{"formula": "reaction AlH3(N(CH3)3)* → AlH2(N(CH3)3)* + H* on Ir(111) precovered with 3.1 acac per nm²", "case": "1.61 nm² cell, acac: acetylacetonate", "xc": "optB88-vdW//rev-vdW-DF2", "remark": "the same calculation in rev-vdW-DF2 missed its lab check on clean surfaces' barriers; a bond is so stretched that an adsorbate may be little more than its pieces; the layer rearranges into a higher form than its reference, and a lower one may exist; an adsorbed state may be short-lived; it may split as it lands; the layer has a lower arrangement that the search missed; the search may have missed a lower arrangement of the layer", "activation energy from the adsorbed reactant [eV]": 0.29}
{"formula": "fluorinated monoclinic HfO2(001), with 7.6 bridging F per nm², then modified (O replaced by 2 F: 0.9 per nm²)", "case": "recoil ejection of HfF from the surface, kick along the outward normal to the group HfF as a whole, which has 3 Hf-O and 3 Hf-F bonds to the surface and whose Hf lies 1.70 Å below the highest atom, 1.06 nm² cell at 0 K, one trajectory after a recoil of 16.03 eV", "xc": "r2SCAN molecular dynamics", "remark": "may be off, as the trajectory didn't conserve energy well", "ΔE_pot at 140.45 fs [eV]": 8.83, "ΔE_pot at 171.56 fs [eV]": 9.18, "ΔE_pot at 201.56 fs [eV]": 10.25, "ΔE_pot at 231.56 fs [eV]": 10.57, "ΔE_pot at 266.17 fs [eV]": 9.69, "ΔE_pot at 303.17 fs [eV]": 10.17}
{"formula": "monoclinic ZrO2", "sg": "P21/c", "case": "Nb on Zr's site next to interstitial F, charge -2, spin 1, about C1 symmetry, nucleus: O with 2 Zr at 2.04 to 2.10 Å, 1 Nb at 2.18 Å and 1 F at 2.30 Å, 2.18 Å from the atom with the most spin", "xc": "HSE06 hybrid DFT", "oxygen-17 hyperfine interaction tensor eigenvalue closest to zero [MHz]": 0.47, "principal component of A(¹⁷O) with the second-largest magnitude [MHz]": -1.81, "¹⁷O A-tensor eigenvalue of largest magnitude [MHz]": 3.47, "core spin-polarisation contribution to A_iso(¹⁷O) [MHz]": 0.72}
{"formula": "AB-type thermal ALD process (A = Rh(acac)3, B = Si2H6) for RhSi on Si-terminated MnP-type RhSi(011) (lattice constants b < a < c)", "case": "doses: 10 Pa for 2 s then 100 Pa for 10 s, with 5 s purges, acac: acetylacetonate", "xc": "a mean-field microkinetic model on RPBE//rev-vdW-DF2 (worse than guessing on published processes)", "remark": "this model missed its lab check; growth from the precursor alone may be false; the model has no sink for the precursor's carbon, so any that stays limits growth; no growth of RhSi; that may be false, as this functional puts deposition too far uphill", "net Si GPC at 100 °C [atoms/nm²]": 0.00}
{"formula": "Ga1 N1", "case": "B replacing Ga paired with Be replacing Ga, charge 0, Cs symmetry, local vibrational mode: the 5th highest of 11, in a phonon gap", "xc": "r2SCAN meta-GGA", "remark": "its lab check passed, but had no case like this", "harmonic wavenumber ν̃ [cm-1]": 483, "harmonic vibrational frequency with the defect's ¹¹B replaced by ¹⁰B [cm-1]": 485}
{"formula": "Al3 Pt2", "sg": "P-3m1", "case": "suspended 0.62 nm diameter [0001]-oriented nanowire, 10 atoms/cell, cell formula Al6Pt4", "xc": "r2SCAN meta-GGA", "remark": "not checked against measurements", "formation energy per atom relative to the parent bulk crystal at 0 K [eV atom⁻¹]": 1.146, "excess energy normalized by the nominal surface area at 0 K [J m⁻²]": 1.80}
{"formula": "α-cristobalite SiO2(101) with 4.9 single silanols per nm²", "case": "O atom (in C6H18N3O3Zr; bonded to H and O; donating an H bond to O) of the adsorbed product of the step O-Zr(NMe2)3* + O3 → O-Zr(NMe2)2(NMeCH2-OOOH)* (earlier: Zr(NMe2)4 binds at O-H and loses NMe2 as HNMe2), coverage 0.61 per nm²", "xc": "r2SCAN ΔSCF on r2SCAN+rVV10 geometries", "remark": "its lab check passed, but had no case like this; the product may have lower forms; less sure, as electrons probably drifted into a level that the hole pulls down", "O 1s binding energy (referenced to the vacuum level of the adsorbate-free surface, calibrated to one measured line) [eV]": 539.25, "O 1s chemical shift referenced to the substrate's own O 1s line [eV]": 1.28, "core-hole screening contribution to the O 1s BE shift relative to the substrate signal [eV]": -0.28}
{"formula": "reactant complex of the gas-phase abstraction Ni(tmeda)Cl2 + Cl → Ni(CH3N(CH2)CH2CH2N(CH3)CH3)Cl2 + HCl", "case": "doublet; tmeda: tetramethylethylenediamine", "xc": "ωB97X-D3(BJ)", "remark": "spin-contaminated", "ΔS(298 K, 1 bar) relative to separated reactants [J/(mol K)]": -150.9, "r_Ni–Cl (extra reactant–reactant bond) [Å]": 2.16, "Mayer bond order of the additional Ni–Cl bond between the two reactants": 0.91, "sum of Hirshfeld charges on the atoms of the first reactant [e]": 0.20, "total spin population on the atoms of the first reactant": 1.10}
{"formula": "amorphous 1:3:2 indium-gallium-zinc oxide", "case": "O atom (bonded to 1 Ga and 2 Zn; to 1 Ga and 3 Zn without the defect; 3.69 Å from the defect) at interstitial H (charge +1; as a hydroxyl; nearest metals Ga at 2.4 Å, In at 2.6 Å, Ga at 2.7 Å, Zn at 2.9 Å and Ga at 3.2 Å)", "xc": "HSE06 on r2SCAN geometries", "remark": "such values missed their lab check; a learned potential made the glass", "nuclear quadrupole coupling constant C_Q of ¹⁷O [MHz]": 4.20}
{"formula": "Pt(111) clean surface", "case": "reaction CoCp(CO)2 → Co(C5H5)(CO)* + CO* (dissociative adsorption), surface cell area 1.07 nm²", "xc": "transition-state theory on r2SCAN+rVV10", "remark": "this method missed its lab check on barriers; a structure isn't fully relaxed; its electronic state is in doubt", "log10 of the surface reaction rate constant in s⁻¹, starting from the adsorbed state, at 100 °C": 9.4, "log10 of the surface reaction rate constant in s⁻¹, starting from the adsorbed state, at 200 °C": 10.1, "log10 of the surface reaction rate constant in s⁻¹, starting from the adsorbed state, at 300 °C": 10.6, "log10 of the surface reaction rate constant in s⁻¹, starting from the adsorbed state, at 400 °C": 11.0}
{"formula": "polar orthorhombic (Pca21) HfO2 with Y on 6.25% of the cation sites and W on 3.12% of the cation sites", "case": "stress-free, one quasi-random Hf29Y2WO64 cell, uniform polarization reversal with the polar and spacer layers swapping roles", "xc": "r2SCAN+rVV10", "remark": "not checked against measurements; another path to the same state is lower", "polarization reversal barrier [meV per formula unit]": 82.1}
{"formula": "clean Rh(111) surface", "case": "loss peak (mostly the O-C stretch of CH3 bonded to O) in the infrared difference spectrum (after less before, reacting groups only, field normal to the surface, 20 cm-1 line width) of the step OMe* → O* + CH3* (earlier: OMe is adsorbed alone), 1.0 nm² supercell", "xc": "r2SCAN+rVV10", "remark": "such values missed their lab check in r2SCAN+rVV10; the product may have lower forms", "band position (harmonic approximation) [cm-1]": 1010}
{"formula": "amorphous InGaZnO4 with 6.9 OH groups/nm²", "case": "Hf atom (in C6H17HfN2O; bonded to O and 2 N, and to 3 O of the surface) of the adsorbed product of the step O-Hf(NEtMe)3* + H2O → O-Hf(NEtMe)2(OH)* + HNEtMe (earlier: Hf(NEtMe)4 binds at O-H and loses NEtMe as HNEtMe), 0.86 nm⁻² coverage", "xc": "r2SCAN ΔSCF on r2SCAN+rVV10 geometries", "remark": "its lab check passed, but had no case like this; one small patch, and a learned potential made the glass; the surface is metastable, as it has a lower form; its calibration, in a metal, may not carry over; the product may have lower forms; less sure for a transition metal in a compound", "Hf 4f7/2 binding energy (referenced to the vacuum level of the adsorbate-free surface, calibrated to one measured line) [eV]": 20.42}
{"formula": "amorphous Ga-Zn oxide (Ga:Zn = 5:1)", "case": "O atom (bonded to 2 Ga and 1 Zn; 1.72 Å from the defect) at an O vacancy holding two H (charge +2; as one H on metal and a hydroxyl; the missing O was bonded to 3 Ga; nearest metals Ga at 1.9 Å, Ga at 2.0 Å, Ga at 2.1 Å, Zn at 3.0 Å and Ga at 3.1 Å)", "xc": "LAK on r2SCAN geometries", "remark": "such values missed their lab check; a learned potential made the glass", "nuclear quadrupole coupling constant C_Q of ¹⁷O [MHz]": 4.08}
{"formula": "gaseous PF2", "case": "name: phosphorus difluoride", "xc": "binary-encounter-Bethe (BEB) theory on G0W0 levels//ωB97X-D3(BJ)", "remark": "this method missed its lab check", "peak total electron-impact ionisation cross-section [Å²]": 5.27}
{"formula": "interstitial Cl in a non-crystalline In-Ga-Zn mixed oxide (In:Ga:Zn = 1:4:1 by moles of metal)", "case": "charge -1, as a chloride ion, with Cl bonded to Zn at 2.50 Å, In at 2.60 Å, Zn at 2.66 Å", "xc": "r2SCAN meta-GGA", "remark": "a learned potential made the glass", "ω_max of the defect (harmonic, host fixed) [cm-1]": 272, "q_Bader of that Cl [e]": -0.70}